Calculated properties

* AgTiF6 [C2/m]: r²SCAN+rVV10 CBM effective mass 37.00 m_e
* Rh3IrSn4 [No. 6]: r2SCAN reflectance (λ = 450 nm) 49 %, reflectance (λ = 550 nm) 55 %, reflectance (λ = 633 nm) 57 %, reflectance (λ = 650 nm) 57 %
* TiVSe3 [R-3]: r2SCAN formation energy relative to the convex hull 44 meV/atom, cohesive energy 4.56 eV/atom, volumetric mass density 5.40 g/cm^3
* Sc4Mg5 [I4/mmm]: r2SCAN Bader volume averaged over Sc sites 20.0 Å^3, Bader volume averaged over Mg sites 25.1 Å^3
* C4H4CdCl2N6 [No. 15]: r²SCAN+rVV10 mean net atomic charge of Cd from Bader analysis 1.25 e, mean net atomic charge of C from Bader analysis 1.07 e, mean net atomic charge of N from Bader analysis -0.84 e, mean net atomic charge of H from Bader analysis 0.21 e, mean net atomic charge of Cl from Bader analysis -0.68 e
* NaLiHgSe2 [No. 12]: r²SCAN+rVV10 shifted to the HSE06 gap refractive index (589 nm, 22° from c) 2.23, refractive index n along [010] at λ = 589 nm 3.08, 589 nm refractive index along an indicatrix axis inclined at 30° to a 3.16
* TlCr3O8 [No. 147]: r²SCAN+U hole effective mass m_h* in the (001) plane 2.6 m_e, hole effective mass along the c axis 35 m_e
* SrNi2Si2 [No. 63]: r2SCAN L* value 75, a* (CIELAB colour) -1, CIELAB b* 10, CIELAB chroma C* 10
* Ba2ThBe2As4 [No. 12]: r²SCAN+rVV10 electron effective mass along b 0.20 m_e, m_e* (8° from [001]) 0.32 m_e, m_e* (8° from a*) 1.2 m_e
* Cs2Ac2PuO6 [No. 12]: r²SCAN+U main component V_zz of the EFG tensor at Cs -15.3 ×10²¹ V/m², η_Q(Cs) 0.04, magnitude of C_Q(Cs) 1.27 MHz, highest-frequency Cs NQR line 0.272 MHz, main component V_zz of the EFG tensor at Ac 56.7 ×10²¹ V/m², η_Q(Ac) 0.20
* LaCuTa2O7Cl [No. 123]: r2SCAN bulk elastic modulus 165 GPa
* YbFeNiGe2 [No. 119]: r2SCAN magnitude of m_s(Fe) with SOC 2.57 μ_B